Computed values

polar o-phase (Pca21) Hf0.5Zr0.5O2 (111) layer between two grounded Pt (111) contacts, 6 cation planes thick, ordered alloy, fcc Pt strained to fit the film, abrupt single-domain model, polarization counted from cubic fluorite, with W in place of all the outermost cations and 1 O added for each outermost cation at its top interface, polarized toward the top interface, planes counted from the interface that the polarization points away from; r2SCAN+rVV10 (remark: not checked against measurements; an electrode reconstructed; the film became distorted at an interface); Bader charge averaged over the cations in cation plane 1: 2.62 e; Bader charge averaged over the cations in cation plane 2: 2.67 e; Bader charge averaged over the cations in cation plane 3: 2.67 e; Bader charge averaged over the cations in cation plane 4: 2.68 e; Bader charge averaged over the cations in cation plane 5: 2.67 e; Bader charge averaged over the cations in cation plane 6: 2.55 e
a shorted capacitor of tetragonal (P42/nmc) HfO2 (100) between N-ended TiN(111) electrodes, 8 cation planes thick, clamped to the polar phase's lattice, pseudocubic indices, fourfold axis in the plane along the polar phase's long axis, rock-salt TiN strained to fit the film, abrupt single-domain model, planes counted from an interface, mean of both sides; r2SCAN+rVV10 (remark: not checked against measurements; an electrode reconstructed); Bader charge averaged over the cations in cation plane 1: 2.56 e; Bader charge averaged over the cations in cation plane 2: 2.63 e; Bader charge averaged over the cations in cation plane 3: 2.67 e; Bader charge averaged over the cations in cation plane 4: 2.66 e